{"compound": "clean Mo(110) surface", "system": "surface Mo atom (bonded to H and 10 Mo, and to C of the adsorbate; 0.1 Å above the adsorbate-free surface's top heavy atom) beside intact adsorbed AlHMe2, surface coverage 0.89 nm⁻²", "method": "r²SCAN ΔSCF on r²SCAN+rVV10 geometries", "remark": "its lab check passed, but had no case like this; partly dissociated, with a bond stretched by over 18%; at best metastable, as a reacted form is lower", "Mo 3d5/2 binding energy (referenced to the Fermi level, calibrated to one measured line) [eV]": 227.77, "Mo 3d5/2 relative binding energy (substrate line set to zero) [eV]": -0.13, "initial-state component of the Mo 3d5/2 binding energy shift with respect to the substrate line [eV]": -0.02, "final-state (screening) contribution to the Mo 3d5/2 binding energy shift from the substrate line [eV]": -0.11}